Q: What does r2SCAN give for Cu8 Sr3 Zn3 in Immm?
A: The theoretical band gap is 0.00 eV.

Task: estimate the HSE06 result for Gd6 O12 Po1 in R-3.
Answer: theoretical band gap 2.58 eV